Calculated properties

Task: estimate the r2SCAN+rVV10//rev-vdW-DF2 result for surface-bound SiBrI on silicon-terminated Mo<sub>5</sub>Si<sub>3</sub>(110) (remark: the same calculation in rev-vdW-DF2 missed its lab check).
Answer: formation energy relative to HBr(g), SiH<sub>4</sub>(g), HI(g) and H<sub>2</sub>(g) -2.92 eV

Task: estimate the CCSD(T)//ωB97X-D3(BJ) (ωB97X-V for some structures) result for the gas-phase oxidative addition Ru(C6H6) + HCl → RuH(C6H6)Cl (remark: the same calculation in ωB97M-V missed its lab check on transition metals' reaction enthalpies).
Answer: ΔH<sub>r</sub>(T = 298 K) -239.6 kJ/mol

Q: What does DFT-r2SCAN give for an In atom (neighbours O at 2.15, 2.21, 2.22, 2.34 and 2.48 Å; H at 1.86 Å; nearest metal Zn at 3.12 Å; 1.86 Å from the defect) at an O vacancy holding one H (charge +1; as H on metal; the missing O was bonded to 3 In and 1 Zn; nearest metals In at 2.0 Å, In at 2.2 Å, Zn at 2.2 Å, In at 2.7 Å and In at 3.5 Å) in a-In–Ga–Zn–O with cation ratio In:Ga:Zn = 5:1:3 (remark: such values missed their lab check, which had only other elements; a learned potential made the glass; the sign means little, as η is near 1)?
A: The C_Q(¹¹⁵In) is 164 MHz and the asymmetry parameter of the nuclear quadrupole interaction is 0.98.

Task: estimate the PBEsol (partly with r2SCAN force constants) + Boltzmann transport (3- and 4-phonon and isotope scattering) result for C [Fd-3m] (remark: only informally compared with measurements).
Answer: κ<sub>ph</sub> at T = 200 K 5090 W/m·K, κ<sub>ph</sub> at T = 300 K 2320 W/m·K, κ<sub>ph</sub> at T = 400 K 1550 W/m·K and κ<sub>ph</sub> at T = 600 K 955 W/m·K
When C (Fd-3m) is measured, the thermal conductivity is 21 W/(cm K) (diamond).

Task: estimate the DFT-HSE06 result for the point defect N<sub>i</sub> in AlN (charge +2, spin 1/2, about C1 symmetry, nucleus: N with 1 N at 1.19 Å and 2 Al at 1.95 to 1.99 Å, part of the defect, 1.19 Å from the atom with the most spin).
Answer: p-orbital spin population in the atom's PAW sphere 0.172 electrons

Q: What does r2SCAN-D4/SMD//B3LYP-D4 give for the oxidation of Ga(OH)<sub>2</sub>(H<sub>2</sub>O)-PH<sub>2</sub> (cluster representation of GaP) at its Ga–P bond by the aqueous H<sub>2</sub>O<sub>2</sub>/H<sub>3</sub>O⁺ system (3 further explicit waters, etchant at 1 mol/L, its parts already together, multistep oxidation) (remark: this method missed its lab check; includes the metal's uptake of water; the metal may hold too few waters)?
A: The G(reactant complex) − G(separated reactants) at 25 °C is -41.2 kJ/mol, the Gibbs energy of the first transition state relative to the separated reactants (P-O forms, O-O breaks and 2 H transfers, 25 °C) is 12.8 kJ/mol, the Gibbs energy of the first intermediate relative to the separated reactants (with the bond whole and no new group other than water on the metal after the oxidant has split, 25 °C) is -364.4 kJ/mol, the ΔG(separated reactants → TS2) at 25 °C (H transfer) is -365.7 kJ/mol, the Gibbs energy of the second intermediate relative to the separated reactants (with the bond whole and no new group other than water on the metal after the oxidant has split, 25 °C) is -371.7 kJ/mol and the free-energy change at 25 °C on going from the isolated reactants to the third transition state (formation of the Ga-O bond) is -354.6 kJ/mol.

Task: estimate the r2SCAN+rVV10 result for a C atom (bonded to 3 H and C; one of 2 alike) of intact adsorbed iPrOH on Ir(111)-(2×2)-O (θ = 1/4, fcc sites) (coverage 0.98 per nm²).
Answer: carbon–hydrogen bond length 1.09 Å, bonded C–C distance 1.51 Å and vertical offset Δz from the highest non-H atom of the pre-adsorption surface 3.0 Å

Q: What does CCSD(T)//ωB97X-D3(BJ) give for the gas-phase dissociation IrF2Cl → IrFCl + F (remark: not checked against measurements)?
A: The BDE(0 K) is 3.25 eV.

Task: estimate the r2SCAN on PBEsol geometries result for ScAl with an amorphous structure (melt-quenched) (remark: not fully relaxed; a learned potential made the glass).
Answer: density of states at the Fermi level 0.78 states/(eV atom) and energy above the Pm-3m crystal 0.171 eV/atom

Q: What does HSE06 on r2SCAN geometries give for an O atom (bonded to 1 Ga and 2 Zn; 3.33 Å from the defect) at interstitial H (charge -1; as H on metal; nearest metals In at 1.8 Å, Ga at 2.4 Å, Zn at 2.6 Å, Zn at 2.7 Å and Ga at 3.3 Å) in a-In–Ga–Zn–O with cation ratio In:Ga:Zn = 1:1:4 (remark: such values missed their lab check; a learned potential made the glass; usually not the lowest form at this charge)?
A: The NQCC C_Q for ¹⁷O is 5.60 MHz.

Q: What does r2SCAN+rVV10 give for GaN (wurtzite), Zn content 12.5% and Ti content 12.5% of cation sites (stress-free, one quasi-random Ga36Zn6Ti6N48 cell, single domain) (remark: not checked against measurements)?
A: The piezoelectric coefficient e<sub>33</sub> is 0.98 C m⁻², the piezoelectric coefficient e<sub>31</sub> is -0.44 C m⁻², the piezoelectric coefficient e<sub>15</sub> is -0.24 C m⁻² and the substrate-clamped piezoelectric coefficient (e<sub>31</sub>,f) is -0.77 C m⁻².

Q: What does r2SCAN with HSE06 band edges give for the point defect P<sub>Ba</sub> in tetragonal BaTiO<sub>3</sub> (remark: the perfect host is probably unstable at 0 K; the host's gap is unsure)?
A: The (+3/+1) charge transition level above the VBM is 2.01 eV and the (+3/+1) charge transition level below the CBM is 1.29 eV.

Task: estimate the DD-RSH-CAM result for the point defect Mg<sub>i</sub> in GeSi<sub>3</sub> [P-4m2] (an ordered alloy) (remark: a lower state may be missing; a further charge may be stable; this method missed its lab check).
Answer: maximum stable charge state, q<sub>max</sub> 2 e and lower limit of the stable charge states 0.00 e

Q: What does transition-state theory on r2SCAN+rVV10 give for one NH3 molecule in low-density amorphous SiO<sub>2</sub> network (at one cell's bottleneck, in a ring of 9 Si and 9 O atoms, centred 2.58 Å from the nearest atom of the undisturbed glass, closest contact H to O 2.24 Å) (remark: not checked against measurements; the glass is a bond-switching model; may hold only below about 10^2 Pa; uncertain by an order of magnitude or more; a real film may be far more permeable)?
A: The decadic logarithm of the gas permeability coefficient in mol·m⁻¹·s⁻¹·Pa⁻¹ for that cell at infinite dilution and 25 °C is -13.0.

Task: estimate the ωB97M-V/SMD//B3LYP-D4 result for the second transition state in the aqueous cleavage of the Ge-O bond of Ge(OH)2F-OSiH3 (a cluster model of SiGe's oxide) by HCl (3 further explicit waters, etchant at 1 mol/L, its parts already together, associative path; at this point: H transfer).
Answer: bond order (Wiberg) of the Ge–O linkage to the departing fragment 0.44, IAO-derived charge of the germanium center 1.62 e and leaving-oxygen IAO charge -0.88 e

Q: What does rev-vdW-DF2 give for CHNH<sub>2</sub>(ads) → NH<sub>2</sub>(ads) + CH(ads) on mixed-terminated (Al/Ir) IrAl(110)?
A: The stretched C-N bond length in the TS geometry (bond breaking) is 2.38 Å, the ν‡ (magnitude of the imaginary frequency, fixed slab) is 169 cm⁻¹, the net QTAIM charge on the adsorbate in the transition state is -0.98 e and the ZPE correction to the forward barrier is -0.14 eV.

Task: estimate the LAK on r2SCAN geometries result for an In atom (with a share of the trapped electrons; neighbours O at 2.19, 2.20, 2.23 and 2.25 Å; nearest metal In at 2.89 Å; 4.91 Å from the defect) at interstitial H (charge -1; as a hydroxyl; nearest metals Ga at 2.4 Å, Ga at 2.7 Å, In at 2.7 Å, Ga at 2.8 Å and Ga at 3.1 Å) in amorphous In-Ga-Zn oxide (In:Ga:Zn = 2:1:1) (remark: such values missed their lab check, which had only other elements; a learned potential made the glass; the structure isn't a minimum in HSE06; it may ionize in a larger cell; metals trap two of the electrons, and in HSE06 such forms are almost never as stable as charge +1).
Answer: C_Q(¹¹⁵In) -231 MHz and asymmetry parameter of the nuclear quadrupole interaction 0.86

Task: estimate the DFT-r2SCAN result for zb-GaN:Ca,Ti with Ca on 4.17% and Ti on 4.17% of cation sites (stress-free, one quasi-random Ga44Ca2Ti2N48 cell) (remark: not checked against measurements).
Answer: lattice constant a 4.534 Å

Task: estimate the DFT-PBEsol result for Pca2₁ HfO<sub>2</sub> with Sc on 3.12% and Ta on 3.12% of the cation sites (stress-free, one quasi-random Hf30ScTaO64 cell) (remark: not checked against measurements).
Answer: lattice constant a 5.224 Å, unit-cell edge b 5.012 Å and c-axis length 5.037 Å

Task: estimate the RPBE//r2SCAN+rVV10 result for the etch step *In + *PH + HF(g) + H2O(g) → *In-F + *PH-H + H2O(g) (HF splitting its H-F bond over In and PH, with H2O as the proton's relay) on InP(100)-(2×2), ending in P dimers with one H each (1.39 nm² cell) (remark: not checked against measurements).
Answer: coadsorption energy of the two molecules before reaction (negative = bound) -0.51 eV, energy change of reaction, separated reactants to products after desorption -0.26 eV, energy of the adsorbed product state with respect to the separated reactants -0.34 eV and E<sub>des</sub> of the gaseous product 0.08 eV

Q: What does HSE06 on r2SCAN+rVV10 geometries give for tetragonal ZrO<sub>2</sub> (P42/nmc) whose cation sites are 6.25% Gd and 3.12% Si and whose O sites are 1.56% vacant for charge compensation (stress-free, one quasi-random Zr29Gd2SiO63 cell) (remark: not checked against measurements; 4f levels left out)?
A: The E<sub>HOMO</sub> − E<sub>HOMO</sub>(polar Pca2_1 phase), anion-aligned is -0.15 eV and the conduction-band-minimum shift from the polar Pca21 phase's value, anion-aligned is 0.29 eV.

Q: What does r2SCAN+rVV10 give for wurtzite GaN with Sc on 25% of the cation sites ((0001) film at -3% biaxial strain, one quasi-random Ga36Sc12N48 cell, uniform polarization reversal through the layered hexagonal structure) (remark: not checked against measurements)?
A: The energy barrier for polarization reversal is 563.6 meV per formula unit and the reaction energy of polarization switching, E<sub>final</sub> − E<sub>initial</sub>, without dopant rearrangement is 1.4 meV per formula unit.

Task: estimate the B2GP-PLYP-D3(BJ)//ωB97X-D3(BJ) result for the gas-phase dissociative electron attachment e⁻ + GaH3(SMe2) → GaH3⁻ + Me2S (remark: not checked against measurements).
Answer: thermodynamic threshold energy at 0 K 0.55 eV

Q: What does ωB97M-V//ωB97X-D3(BJ) give for the gas-phase dissociation GaH2F⁻ → GaHF⁻ + H (remark: not checked against measurements)?
A: The dissociation energy at 0 K is 2.03 eV.

Q: What does DFT-PBEsol give for F_i at the pure screw dislocation, b = (1/2)⟨111⟩, in Nb [Im-3m] (Burgers vector 1/2⟨111⟩, line along ⟨111⟩, one defect per 8.5 Å of line)?
A: The shortest bond length of F at the dislocation core is 2.15 Å, the Loewdin partial charge of the fluorine atom at the dislocation core is -0.32 e, the distance of the lowest-energy site from the dislocation core centre is 2.1 Å and the percentage excess in Voronoi volume at its preferred site in the pristine core is 1.8 %.

Task: estimate the DFT-PBEsol result for wurtzite-type Zn<sub>0.67</sub>Mg<sub>0.33</sub>O containing Sc at 4.17% of cation sites and charge-balancing cation vacancies at 2.08% of cation sites (stress-free, one quasi-random Zn29Mg16Sc2O48 cell) (remark: not checked against measurements).
Answer: low-frequency dielectric constant for E ⊥ c, clamped cell 7.91 and static relative permittivity ε<sub>r</sub> along c at constant strain 11.04

Task: estimate the r2SCAN+rVV10 on rescaled rev-vdW-DF2 geometries result for N in place of one Al atom 4.7 Å below the Al-terminated θ-CuAl2(001) surface (N relaxes off the site) (remark: the same calculation in rev-vdW-DF2 missed its lab check on pure metals; metastable, as a structure with a displaced host atom lies lower).
Answer: substitution energy E<sub>sub</sub> with NH<sub>3</sub> gas minus 3/2 H<sub>2</sub> as the N reservoir and solid Al as the Al reservoir 1.05 eV

Q: What does ωB97M-V//r2SCAN+rVV10 give for the reaction Mg* + Hacnac(g) → Mg(acnac)* + H* (on O) (acnac = 4-iminopent-2-en-2-olate) at a top Mg atom (originally bonded to 5 O) on clean (100) surface of MgO (1.41 nm² cell) (remark: not checked against measurements)?
A: The ΔE of ligand uptake is -1.01 eV.

Q: What does transition-state theory on ωB97M-V//r2SCAN+rVV10 give for the reaction EtSH → SEt* + H* (by S-H scission; EtSH = ethanethiol) on non-crystalline Al<sub>2</sub>O<sub>3</sub> with 7.2 surface OH groups per square nanometer (1.11 nm² cell, gas at 10 Pa) (remark: r2SCAN+rVV10 missed its lab check on sticking probabilities; one patch of a glass that a learned potential made; the product can fall back, so it assumes a further step that takes 1 s; the slab has a lower form; with estimated vibrations)?
A: The base-10 logarithm of the per-site net rate in s⁻¹ at 150 °C, assuming no competing reactions is -11.7, the base-10 logarithm of the per-site net rate in s⁻¹ at 250 °C, assuming no competing reactions is -12.1, the base-10 logarithm of the per-site net rate in s⁻¹ at 350 °C, assuming no competing reactions is -12.4 and the base-10 logarithm of the per-site net rate in s⁻¹ at 450 °C, assuming no competing reactions is -12.6.

Task: estimate the HSE06-D3//r2SCAN+rVV10 result for hexafluoroacetylacetone (enol) adsorbed on a free monolayer of MoS2 (coverage 0.72 per nm², intact) (remark: not checked against measurements).
Answer: adsorption energy (negative if bound) -0.63 eV

Q: What does LAK on r2SCAN geometries give for an O atom (bonded to 3 Ga; 2.60 Å from the defect) at an O vacancy holding one H (charge -1; as H on metal; the missing O was bonded to 2 Ga and 2 Zn; nearest metals Ga at 1.4 Å, Ga at 1.7 Å, Ga at 2.1 Å, Ga at 3.0 Å and Ga at 3.6 Å) in amorphous Ga-Zn oxide (Ga:Zn = 5:1) (remark: such values missed their lab check; a learned potential made the glass; metals trap two of the electrons, and in HSE06 such forms are almost never as stable as charge +1; the sign means little, as η is near 1)?
A: The NQCC C_Q for ¹⁷O is 4.50 MHz.

Q: What does DFT-r2SCAN give for the point defect P<sub>i</sub> in Ni<sub>2</sub>Si [Pnma] (remark: not checked against measurements; a host atom left its site as it relaxed)?
A: The E<sub>f</sub> − E<sub>f</sub>,min for P sites, Ni-rich limit bounded by zero native defect formation energy is 4.90 eV, the E<sub>f</sub> − E<sub>f</sub>,min for P sites, Si-rich limit bounded by zero native defect formation energy is 2.66 eV and the formation energy above that of the most favorable P site, for chemical potentials at the middle of their allowed range is 3.78 eV.